Calculated properties

With VASP (LDA), we obtain for 34 nm Si layer doped with 1×10²¹ cm⁻³ P on a substrate doped with 1×10¹⁷ cm⁻³ B after annealing at 1250 °C for 0.001 s with 3 times the interstitial concentration an extent of dopant drive-in of 11.9 nm, a sheet rho of 125 Ω/sq, an inverse slope of the doping profile at the junction of 1.03 nm/decade and an active doping level at the surface of 44.4 10¹⁹ cm⁻³.

With VASP (LDA), we obtain for 45 nm of Si with 5×10²⁰ cm⁻³ As on 6×10¹⁷ cm⁻³ In, after 0.002 s at 1250 °C with 5 times the interstitials an extent of dopant drive-in of 3.09 nm, a sheet rho of 120 Ω/sq, an inverse slope of the doping profile at the junction of 0.442 nm/decade and an active doping level at the surface of 27.9 10¹⁹ cm⁻³.

Calculations on 22 nm of Si with 5×10²⁰ cm⁻³ P on 1×10¹⁸ cm⁻³ In, after 0.0018 s at 1250 °C with VASP (LDA) yield an extent of dopant drive-in of 7.19 nm, a sheet rho of 202 Ω/sq, an inverse slope of the doping profile at the junction of 0.937 nm/decade and an active doping level at the surface of 39.6 10¹⁹ cm⁻³.

With VASP (LDA), we obtain for 20 nm of Si with 4×10²⁰ cm⁻³ P on 1×10¹⁸ cm⁻³ Ga, after 0.003 s at 1250 °C an extent of dopant drive-in of 8.44 nm, a sheet rho of 226 Ω/sq, an inverse slope of the doping profile at the junction of 1.07 nm/decade and an active doping level at the surface of 35.4 10¹⁹ cm⁻³.

Calculations on Si:As (33 nm, 3×10²⁰ cm⁻³) on Si:B (5×10¹⁸ cm⁻³) annealed for 0.0044 s at 1250 °C with 5× interstitials with our DFT code (PBEsol) yield an extent of dopant drive-in of 2.75 nm, a sheet rho of 172 Ω/sq, an inverse slope of the doping profile at the junction of 0.698 nm/decade and an active doping level at the surface of 24.6 10¹⁹ cm⁻³.